Simulation summary

B0.923Ga0.077P [F-43m], random alloy | HSE06 | theoretical band gap with spin-orbit coupling: 1.86 eV | theoretical gap bowing: 1.58 eV
cubic Ga4Ru4Sr3(100) slab [I-43m], terminated by 2 Ga over 2 Ru | r2SCAN | tensile surface stress averaged over directions: -0.6 N/m
trigonal Mg2Na14Te9 [P-3], Te(i) defect | r2SCAN+rVV10 with HSE06 band edges (remark: further charges may be stable) | transition level above valence band (+2/0): 0.59 eV | transition level below conduction band (+2/0): 2.44 eV | transition level above valence band (0/-1): 2.08 eV | transition level below conduction band (0/-1): 0.95 eV | transition level above valence band (-1/-2): 2.43 eV | transition level below conduction band (-1/-2): 0.60 eV
CaZn2As2 [P-3m1], Li on Ca's site | DD-RSH-CAM | transition level above valence band (0/-1): 0.01 eV | transition level below conduction band (0/-1): 1.34 eV
V2.25Cr0.75S4 [C2/m], disordered solid solution | r2SCAN | mixing energy: 6.1 meV/atom | interaction parameter: 0.076 eV per shared site | density: 4.00 g/cm³ | volume above Vegard's law: 0.4 %
Cu2ZrBr6 [R-3] | HSE06 | theoretical layer band gap: 2.57 eV
cubic Ni3CoSi8 [Pm-3m], V(Si)^0 defect, in the silicon-rich limit | r2SCAN | defect formation energy: 1.4 eV
orthorhombic CsN2H6Se [Cmcm] | r2SCAN+rVV10 | layer spacing in the crystal: 5.07 Å | shortest contact between layers: 2.47 Å
tetragonal Bi2Ca2Ba2O(210) slab [I4/mmm], terminated by Bi2Ca2Ba2O over Bi2Ca2Ba2O | r2SCAN+rVV10 | outer atoms move out from slab middle (Ba): 0.12 Å | outer atoms move out from slab middle (Ca): -0.34 Å | outer atoms move out from slab middle (Bi): -0.05 Å | outer atoms move out from slab middle (O): -0.39 Å
rhombohedral BiSb3Te6 [R-3m], Sb(Bi) defect, in the growth limit that most favours this defect | r2SCAN+rVV10 with HSE06 band edges | formation energy with Fermi level in mid gap: -0.06 eV
rhombohedral VSn3Br8 [R-3m] | HSE06 | theoretical layer band gap: 2.72 eV
hexagonal Fe6MnGe6 [P6/mmm], V(Mn)^0 defect, in the manganese-rich limit | r2SCAN | unrelaxed formation energy: 0.79 eV | change of net moment: -4.4 μB
orthorhombic yttrium chromite(001) slab, terminated by 2 O over O, from the bulk band edges | HSE06 | electron affinity: 1.6 eV
orthorhombic bismuth metasilicate(110) slab [Cmc2_1], terminated by Bi over O, from the bulk band edges | HSE06 | electron affinity: 1.5 eV
orthorhombic Hg2MgS3(110) slab [Imm2], terminated by half a plane of Mg over S, from the bulk band edges | r2SCAN+rVV10 | ionization potential: 6.3 eV
beta-gallium oxide [C2/m], Al(Ga)–C(O) | HSE06 | metastable transition level above valence band (+1/0): 2.22 eV | metastable transition level below conduction band (+1/0): 1.96 eV
Na2UO4 [Pbam], neutral U vacancy, U-rich | r2SCAN | unrelaxed formation energy: 22.87 eV | change of net moment: 0.0 μB
orthorhombic RhOF [Pmmn] | r2SCAN+rVV10 | layer spacing in the crystal: 5.50 Å | shortest contact between layers: 2.79 Å
monoclinic HfO2 [P21/c], C on O's site next to W on Hf's site | HSE06 (remark: C_O–W_Hf(+5) has rearranged away from the named sites; C_O–W_Hf can rearrange into a lower defect) | net spin moment (charge +5): 1 μB
alpha-lanthanum sulfide(100) slab, terminated by S over S and LaS | r2SCAN+rVV10 | outer atoms move out from slab middle (S): -0.26 Å
orthorhombic HgLiCsS2 [Cmme], La(Hg) defect, in the growth limit that most favours this defect | r2SCAN+rVV10 with HSE06 band edges | formation energy with Fermi level in mid gap: 2.22 eV
zinc selenide, migration of the chlorine interstitial, +1 charge state | HSE06 | migration barrier (in all three dimensions): 0.64 eV
tetragonal Al3CuP2Se2 [P-4m2], V(Se) defect | DD-RSH-CAM | transition level above valence band (+2/0): 0.84 eV | transition level below conduction band (+2/0): 1.56 eV | transition level above valence band (0/-1): 1.43 eV | transition level below conduction band (0/-1): 0.96 eV | transition level above valence band (-1/-2): 2.15 eV | transition level below conduction band (-1/-2): 0.25 eV
triclinic Fe10O11(100) slab [P-1], terminated by O over Fe and FeO | r2SCAN+U | moment within spheres of topmost atoms (Fe): 3.20 μB